outward diffusion of B at the W(100) surface, 1.2 B atoms/nm², from its most stable site up to 2.15 Å deep to that on the surface by rev-vdW-DF2 (remark: not checked against measurements; a host atom moved far off its site; the saddle leads to a state with a displaced host atom) → overall classical barrier height (ZPE excluded) 0.72 eV, ΔZPE‡ -0.04 eV, kinetic prefactor (300 °C) 1.1e+13 s⁻¹
OH-terminated α-Al₂O₃(0001) with a bridging-OH coverage of 15.3 per nm², reaction O-H* + Co(iPr-amd)2 → O-Co(iPr-amd)* + HiPr-amd (first ligand exchange; iPr-amd = N,N'-diisopropylacetamidinato), surface cell area 1.37 nm² by RPBE//r2SCAN+rVV10 (remark: r2SCAN+rVV10 missed its lab check on barriers; the path ends above the lowest product, and the step's own rise may be far lower) → overall activation energy, largest rise from any state to a later one, with desorption included 3.10 eV
uncovered AlN (10-10) crystal face, etch step *NH2 + *NH → *N + NH3(g) (NH3 forming from NH2 and a neighbouring NH; once the site has reacted with 3 HBr), 0.93 nm² supercell by HSE06-D3(BJ)//r2SCAN+rVV10 (remark: not checked against measurements; a better way to the gas may need less; the initial surface may have a lower form) → overall activation energy (maximum energy rise from any state to any later state, desorption included) 4.50 eV
diffusion of subsurface F toward the Si-terminated ZrSi₂(021) surface, axes c < a < b, 1.6 F atoms/nm², from its most stable site 2.58 to 5.16 Å deep to that up to 2.58 Å deep by r2SCAN+rVV10 on rescaled rev-vdW-DF2 geometries (remark: not checked against measurements; the saddle leads to a state with a displaced host atom) → overall classical barrier height (ZPE excluded) 0.41 eV
inward diffusion of F at the Rh(100) surface, the most weakly bound atom of an adsorbed layer of 10.4 F atoms/nm² (6 per cell), with the others left on the surface, from its most stable site on the surface to that up to 2.15 Å deep by r2SCAN+rVV10 on rescaled rev-vdW-DF2 geometries (remark: not checked against measurements; the saddle leads to a state with another adatom moved) → overall classical barrier height (ZPE excluded) 2.54 eV
inward diffusion of N at the Al/Ni-terminated NiAl(110) surface, the most weakly bound atom of an adsorbed layer of 10.0 N atoms/nm² (7 per cell), with the others left on the surface, from its most stable site on the surface to that up to 2.15 Å deep by BEEF-vdW on rescaled rev-vdW-DF2 geometries (remark: not checked against measurements; the layer reconstructs the surface, and other reconstructions may be lower; metastable, as a structure with a displaced host atom lies over 1 eV lower) → overall classical barrier height (ZPE excluded) 1.79 eV
α-quartz SiO₂(0001), fully dehydroxylated, Si–O–Si bridged, etch step (*O)3SiF + HF(g) + HF(g) → (*O)2SiF2 + *OH + HF(g) (HF breaking the Si-O back bond, with a second HF as the proton's relay; once the site has reacted with 1 HF), 1.44 nm² supercell by HSE06-D3(BJ)//r2SCAN+rVV10 (remark: r2SCAN+rVV10 missed its lab check on barriers; a better way to the gas may need less) → overall activation energy (maximum energy rise from any state to any later state, desorption included) 0.92 eV
Cl in-diffusion at Si-terminated tetragonal MoSi₂(112), Cl areal density 1.2 nm⁻², initial state: most stable surface site, final state: most stable subsurface site no deeper than 2.15 Å by r2SCAN+rVV10 on rescaled rev-vdW-DF2 geometries (remark: not checked against measurements; a lower route may have been missed; the saddle leads to a state with a displaced host atom) → overall classical barrier height (ZPE excluded) 9.05 eV
GaAs(110) with one OH on each top Ga and one H on each top As, etch step *Ga + *OH + HCl(g) + H2O(g) → *Ga-Cl + H2O(g) + H2O(g) (HCl turning OH into H2O, with H2O as the proton's relay), surface unit cell of 1.35 nm² by ωB97M-V//r2SCAN+rVV10 (remark: not checked against measurements; a better way to the gas may need less; a higher saddle may lie on the way; a lower path may exist; the saddle covers only a later part of the step; the saddle may be that of another motion; the surface is metastable, as it has a lower form) → overall energy barrier, desorption included (largest energy rise from any state to any later state) 1.33 eV
ZnF2(110), ligand transfer F* + SiCl3(CH3) → Cl* + SiFCl2(CH3), which hands Cl to a top Zn atom (originally bonded to 5 F), 1.65 nm² cell by HSE06-D3(BJ)//r2SCAN+rVV10 (remark: r2SCAN+rVV10 missed its lab check on barriers; a more strongly bound state lies off this path) → overall energy barrier, desorption included (largest energy rise from any state to any later state) 0.78 eV
adsorbate-free m-HfO₂(-111), etch step *OH + *OH → *O + H2O(g) (H2O forming from OH and a neighbouring OH; once the site has reacted with 2 HF), surface unit cell of 1.31 nm² by ωB97M-V//r2SCAN+rVV10 (remark: not checked against measurements; a better way to the gas may need less; a higher saddle may lie on the way; other bonds change too; the initial surface may have a lower form; the reference surface relaxed to a lower form; the saddle covers only a later part of the step) → overall energy barrier, desorption included (largest energy rise from any state to any later state) 3.20 eV
hydroxylated β-Ga2O3(010), with 5.8 terminal OH and 5.8 bridging OH per nm², reaction O-H* + Sn(OMe)4 → O-Sn(OMe)3* + MeOH (first ligand exchange), 1.37 nm² cell by r2SCAN+rVV10 (remark: this method missed its lab check on barriers; a higher saddle may lie on the way; other bonds change too; the path ends above the lowest product, and the step's own rise may be far lower) → overall activation energy, largest rise from any state to a later one, with desorption included 3.06 eV
Si(100)-(2×1), with one H on each dimer atom, reaction Si-H* + AlH3(NMe3) → Si-AlH2(NMe3)* + H2 (ligand exchange on a hydrogen-ended surface), 1.18 nm² cell by RPBE//r2SCAN+rVV10 (remark: not checked against measurements; includes a rearrangement after desorption) → overall activation energy (maximum energy increase from any state to any later state, including desorption) 1.37 eV
4H-polytype SiC(0001) with an OH on every top-layer Si, reaction O-H* + Ti(NMe2)4 → O-Ti(NMe2)3* + HNMe2 (first ligand exchange), surface cell area 0.98 nm² by RPBE//r2SCAN+rVV10 (remark: r2SCAN+rVV10 missed its lab check on barriers; includes a rearrangement after desorption; on the hexagonally stacked one of this polytype's two terraces) → overall activation energy, largest rise from any state to a later one, with desorption included 1.83 eV
P migration at Nb(110) (toward the bulk), 1.6 P·nm⁻², most stable surface site → most stable 2.15–4.3 Å subsurface site by rev-vdW-DF2 (remark: not checked against measurements) → overall classical barrier height (ZPE excluded) 3.55 eV, ΔZPE‡ 0.01 eV, kinetic prefactor (300 °C) 1.9e+12 s⁻¹
O diffusion into the Si-terminated C49-TiSi₂(021) surface, axes a < c < b, 1.2 O atoms/nm², from its most stable site on the surface to that up to 2.37 Å deep by RPBE on rescaled rev-vdW-DF2 geometries (remark: not checked against measurements; the real surface would probably be partly covered by its own adatoms; the saddle leads to a state with a displaced host atom) → overall classical barrier height (ZPE excluded) 2.68 eV